Computed values

[r²SCAN+rVV10] hydroxylated m-HfO2(-111) (2.3 terminal OH nm⁻², 2.3 bridging OH nm⁻²), reaction O-H* + HfCp2Me2 → O-Hf(C5H5)2Me* + CH4 (first ligand exchange), 1.31 nm² cell: transition-state interatomic distance of the H–C bond made in the reaction = 1.48 angstrom, transition-state interatomic distance of the Hf–O bond made in the reaction = 2.19 angstrom, TS bond length of the O–H bond that is cleaved = 1.13 angstrom, TS bond length of the Hf–C bond that is cleaved = 2.60 angstrom, νi(TS), lower bound = 788 cm⁻¹
[r²SCAN+rVV10] EtCOOH adsorbed on Ru(0001), with a full layer of H in fcc hollows, coverage 0.99 per nm², intact: net charge of the adsorbed species by Bader partitioning = -0.03 e, adsorption-induced work function change = -0.22 eV
[HSE06-D3(BJ)//r²SCAN+rVV10] amorphous SiO2 with 4.1 OH/nm², reaction O-H* + SiMe3Cl → O-SiMe3* + HCl (first ligand exchange), 1.45 nm² cell (remark: not checked against measurements; one patch of a glass that a learned potential made; the reference surface relaxed to a lower form): pre-reaction adsorption energy, negative when bound = -0.96 eV, reaction energy from separated reactants to separated products = -0.29 eV, E(separated products, best site found) − E(separated reactants) = -0.37 eV, reaction energy from separated reactants to adsorbed products, before desorption = -0.59 eV, desorption energy of the gaseous product = 0.30 eV
[DFT-r2SCAN] amorphous InGaZnO4, O atom (bonded to 1 In and 3 Zn; 2.77 Å from the defect) at interstitial H (charge -1; as H on metal; nearest metals In at 1.9 Å, Zn at 2.1 Å, Ga at 2.1 Å, Zn at 2.3 Å and In at 3.1 Å) (remark: such values missed their lab check; a learned potential made the glass; usually not the lowest form at this charge): ¹⁷O quadrupole coupling constant (C_Q) = 3.20 MHz, electric field gradient asymmetry parameter = 0.56
[harmonic transition-state theory on r²SCAN+rVV10//rev-vdW-DF2] the reaction Al(N(CH3)2)2* + RuCl2(CO)3* → Al(N(CH3)2)2Cl* + RuCl(CO)3* on Al-terminated RuAl(100) (remark: the same calculation in rev-vdW-DF2 missed its lab check on barriers; close to its periodic image, so may depend on the cell's size; a lower path, on which other bonds change too, may exist; a lower minimum lies just before the saddle): 200 °C forward rate constant per site at unit coverages, log10(k/s⁻¹) = 11.1, 300 °C forward rate constant per site at unit coverages, log10(k/s⁻¹) = 11.4, 400 °C forward rate constant per site at unit coverages, log10(k/s⁻¹) = 11.5
[r²SCAN+rVV10 on r²SCAN geometries] dimerized Si(100) (2×1) with a single Cl chemisorbed on every dimer atom, recoil ejection of Cl from the surface, kick 25° from the outward normal at a random open azimuth to the Cl atom, which has 1 Cl-Si bond to the surface and is outermost, 1.18 nm² cell at 0 K (remark: the same calculation in r2SCAN missed its lab check on differences between elements' cohesive energies): frozen-geometry removal energy E_rem of neutral Cl = 4.19 eV
[rev-vdW-DF2] the reaction IrF* → Ir* + F* on Ir(211) precovered with 7.3 CO per nm², 1.09 nm² cell (remark: this method missed its lab check on clean surfaces' barriers; the layer has a lower arrangement that the search missed): transition-state energy relative to that on the clean surface, both referenced to the gas phase = 0.52 eV
[RPBE//r²SCAN+rVV10] bare Mo(110), reaction SiMe3(OMe) → C4H11OSi* + H* (by C-H scission; SiMe3(OMe) = methoxytrimethylsilane), 1.12 nm² cell (remark: r2SCAN+rVV10 missed its lab check on barriers): activation energy Ea referenced to the adsorbed state = 0.46 eV, saddle-point energy relative to the isolated reactants = 0.87 eV
[PBEsol + Boltzmann transport with a constant relaxation time] Li2AuTl (F-43m), r2SCAN structure (remark: the same calculation in r2SCAN missed its lab check on Hall coefficients for a constant mean free path; the lattice has imaginary phonons at 295 K in one or more functionals): ordinary Hall effect (OHE) coefficient at 295 K (weak field, negative for electrons) = 1.24 ×10⁻¹⁰ m³/C
[RPBE//r²SCAN+rVV10] bare Cu(111), inhibitor layer of butylphosphonic acid (bound by BuPO3H2 → PC4H10O3* + ½ H2), 1.48 nm² cell (remark: r2SCAN+rVV10 missed its lab check on layers' densities and losses): saturation density of molecules, until sites are exhausted or further molecules bind over 1.0 eV more weakly than the first = 4.7 molecules per nm²